Computed values

1. alpha-Al2O3 (R-3c, No. 167), defect pair of C at the O position and N at the O position, charge +2, spin 1/2, about C1 symmetry, nucleus: O with 1 C at 1.49 Å and 3 Al at 1.87 to 2.09 Å, 1.49 Å from the atom with the most spin: HSE isotropic ¹⁷O hyperfine coupling a -7.08 MHz, axial ¹⁷O hyperfine coupling b (A∥ = a + 2b) -9.91 MHz, quadrupole coupling eQVzz/h of ¹⁷O -7.60 MHz, field-gradient asymmetry η 0.41, net spin on the atom (in its Voronoi cell) 0.051 electrons, net s spin on the atom (in its PAW sphere) 0.001 electrons
2. α-quartz SiO2 (P3221), Zr on Si's site next to interstitial O, charge +2, spin 1, about C1 symmetry, nucleus: O with 2 Si at 1.62 Å, 2.85 Å from the atom with the most spin: DD-PBE0 on HSE06 geometries isotropic ¹⁷O hyperfine coupling a -1.92 MHz, axial ¹⁷O hyperfine coupling b (A∥ = a + 2b) -0.90 MHz, quadrupole coupling eQVzz/h of ¹⁷O -5.44 MHz, net spin on the atom (in its Voronoi cell) 0.006 electrons
3. InGaZnO4 (P2/m, No. 10), Ga-site vacancy, Ga and Zn ordered in rows, charge -2, spin 1/2, about Cs symmetry, nucleus: O with 2 Zn at 1.97 Å and 1 Ga at 2.15 Å, with the most spin: HSE (remark: this charge is never the stable one; a lower, rearranged state exists; the state is in doubt) isotropic ¹⁷O hyperfine coupling a -51.2 MHz, axial ¹⁷O hyperfine coupling b (A∥ = a + 2b) -128 MHz, quadrupole coupling eQVzz/h of ¹⁷O -14.3 MHz, field-gradient asymmetry η 0.06, net spin on the atom (in its Voronoi cell) 0.875 electrons, net s spin on the atom (in its PAW sphere) 0.013 electrons
4. bixbyite In2O3 (Ia-3, No. 206), O self-interstitial, charge -1, spin 1/2, about C1 symmetry, nucleus: O with 4 In at 2.15 to 2.43 Å and 1 O at 2.23 Å, part of the defect and with the most spin: r²SCAN on HSE06 geometries (remark: this charge is never the stable one; in a test radical the isotropic part was over 25% off the all-electron value) isotropic ¹⁷O hyperfine coupling a -80.0 MHz, axial ¹⁷O hyperfine coupling b (A∥ = a + 2b) -97.8 MHz
5. rutile TiO2 (P42/mnm, No. 136), Al at the Ti position, charge +1, spin 1, about Cs symmetry, nucleus: O with 2 Ti at 1.90 to 2.01 Å and 1 Al at 1.91 Å, 2.68 Å from the atom with the most spin: HSE isotropic ¹⁷O hyperfine coupling a -6.27 MHz, axial ¹⁷O hyperfine coupling b (A∥ = a + 2b) 2.13 MHz, net spin on the atom (in its Voronoi cell) 0.045 electrons, net s spin on the atom (in its PAW sphere) 0.002 electrons, net p spin on the atom (in its PAW sphere) 0.040 electrons
6. monoclinic HfO2, C at the O position, charge +3, spin 1/2, on the O site with 3 Hf at a mean 2.08 Å, about C1 symmetry, nucleus: O with 4 Hf at 2.12 to 2.28 Å, 2.52 Å from the atom with the most spin: DD-PBE0 on HSE06 geometries isotropic ¹⁷O hyperfine coupling a -12.9 MHz, axial ¹⁷O hyperfine coupling b (A∥ = a + 2b) -3.37 MHz, quadrupole coupling eQVzz/h of ¹⁷O -1.06 MHz, net spin on the atom (in its Voronoi cell) 0.025 electrons
7. monoclinic Ga2O3, defect pair of Si at the Ga position and an O self-interstitial, charge 0, spin 1/2, on the Ga site with 4 O at a mean 1.84 Å, about C1 symmetry, nucleus: O with 3 Ga at 1.81 to 1.94 Å, 4.43 Å from the atom with the most spin: HSE (remark: this charge is never the stable one) isotropic ¹⁷O hyperfine coupling a -11.3 MHz, axial ¹⁷O hyperfine coupling b (A∥ = a + 2b) -3.03 MHz, quadrupole coupling eQVzz/h of ¹⁷O 6.47 MHz, field-gradient asymmetry η 0.13, net spin on the atom (in its Voronoi cell) 0.017 electrons, net s spin on the atom (in its PAW sphere) 0.001 electrons
8. monoclinic ZrO2 (P21/c, No. 14), As at the O position, charge +2, spin 1/2, on the O site with 3 Zr at a mean 2.09 Å, about C1 symmetry, nucleus: O with 3 Zr at 2.10 to 2.23 Å and 1 As at 2.28 Å, 2.28 Å from the atom with the most spin: DD-PBE0 on HSE06 geometries (remark: this charge is never the stable one) isotropic ¹⁷O hyperfine coupling a -20.0 MHz, axial ¹⁷O hyperfine coupling b (A∥ = a + 2b) -9.12 MHz, net spin on the atom (in its Voronoi cell) 0.058 electrons
9. hexagonal La2O3 (P-3m1, No. 164), O-site vacancy, charge -1, spin 1/2, on the O site with 6 La at a mean 2.73 Å, about C3v symmetry, nucleus: O with 4 La at 2.35 to 2.45 Å, 4.63 Å from the atom with the most spin, mean of 3 alike: DD-PBE0 on HSE06 geometries (remark: this charge is never the stable one; the defect's images may have set the spin's place) isotropic ¹⁷O hyperfine coupling a -1.87 MHz, axial ¹⁷O hyperfine coupling b (A∥ = a + 2b) -0.21 MHz, quadrupole coupling eQVzz/h of ¹⁷O -0.47 MHz, net spin on the atom (in its Voronoi cell) 0.003 electrons
10. HfZrO4 (Pc), Al on Hf's site, polar orthorhombic phase, Hf and Zr in alternate (001) planes, charge +1, spin 1, about C1 symmetry, nucleus: O with 1 Al at 1.94 Å, 1 Zr at 2.41 Å and 1 Hf at 2.57 Å, with the most spin: HSE (remark: a lower, rearranged state exists) isotropic ¹⁷O hyperfine coupling a -27.5 MHz, axial ¹⁷O hyperfine coupling b (A∥ = a + 2b) -64.4 MHz, quadrupole coupling eQVzz/h of ¹⁷O -14.2 MHz, field-gradient asymmetry η 0.29, net spin on the atom (in its Voronoi cell) 0.900 electrons, net s spin on the atom (in its PAW sphere) 0.014 electrons
11. Si2N2O (Cmc21), interstitial H, charge 0, spin 1/2, about Cs symmetry, nucleus: O with 2 Si at 1.62 Å, 2.34 Å from the atom with the most spin: r²SCAN on HSE06 geometries (remark: this charge is never the stable one; in a test radical the isotropic part was over 25% off the all-electron value) isotropic ¹⁷O hyperfine coupling a -26.5 MHz, axial ¹⁷O hyperfine coupling b (A∥ = a + 2b) -6.17 MHz
12. wurtzite ZnO (P63mc), vacancy of Zn, charge 0, spin 1, about Cs symmetry, nucleus: O with 3 Zn at 2.00 to 2.01 Å, with the most spin, mean of 2 alike: DD-PBE0 on HSE06 geometries isotropic ¹⁷O hyperfine coupling a -25.9 MHz, axial ¹⁷O hyperfine coupling b (A∥ = a + 2b) -61.1 MHz, quadrupole coupling eQVzz/h of ¹⁷O -12.7 MHz, net spin on the atom (in its Voronoi cell) 0.831 electrons
13. zircon-type HfSiO4, defect pair of an O-site vacancy and interstitial H, charge 0, spin 1/2, about Cs symmetry, nucleus: O with 1 Si at 1.62 Å and 2 Hf at 2.10 to 2.25 Å, 5.74 Å from the atom with the most spin: HSE (remark: this charge is never the stable one) isotropic ¹⁷O hyperfine coupling a -20.7 MHz, axial ¹⁷O hyperfine coupling b (A∥ = a + 2b) -0.97 MHz, quadrupole coupling eQVzz/h of ¹⁷O -2.97 MHz, field-gradient asymmetry η 0.79, net spin on the atom (in its Voronoi cell) 0.012 electrons, net s spin on the atom (in its PAW sphere) 0.002 electrons
14. tetragonal GeO2, Ge-site vacancy, charge -3, spin 1/2, about C1 symmetry, nucleus: O with 3 Ge at 1.87 to 1.91 Å, 2.67 Å from the atom with the most spin: r²SCAN on HSE06 geometries (remark: in a test radical the isotropic part was over 25% off the all-electron value) isotropic ¹⁷O hyperfine coupling a -2.88 MHz, axial ¹⁷O hyperfine coupling b (A∥ = a + 2b) -4.14 MHz
15. cubic Y2O3 (Ia-3), vacancy of O next to a vacancy of O, charge +1, spin 1/2, about C2 symmetry, nucleus: O with 4 Y at 2.24 to 2.32 Å, 4.5 Å from the atom with the most spin, mean of 2 alike: r²SCAN on HSE06 geometries (remark: in a test radical the isotropic part was over 25% off the all-electron value) isotropic ¹⁷O hyperfine coupling a -8.05 MHz, axial ¹⁷O hyperfine coupling b (A∥ = a + 2b) -1.95 MHz